low-density a-InGaZnO₄ (ρ = 5.53 g/cm³), Ga atom (bonded to 4 O at 1.84 to 1.88 Å), melt-quench model no. 3, without defects; HSE06 on r²SCAN geometries (remark: such values missed their lab check; a learned potential made the glass); quadrupole coupling C_Q of ⁷¹Ga 12.4 MHz
amorphous In-Ga-Zn oxide (In:Ga:Zn = 1:2:1), Ga atom (neighbours O at 1.84, 1.85 and 1.92 Å; H at 1.58 Å; nearest metal Zn at 3.00 Å; 1.58 Å from the defect) at interstitial H (charge -1; as H on metal; nearest metals Ga at 1.6 Å, Zn at 2.1 Å, Ga at 2.7 Å, Ga at 3.1 Å and Ga at 3.2 Å); r2SCAN (remark: such values missed their lab check; a learned potential made the glass; usually not the lowest form at this charge; includes a lasting rearrangement of the glass); quadrupole coupling C_Q of ⁷¹Ga -22.9 MHz; field-gradient asymmetry η 0.82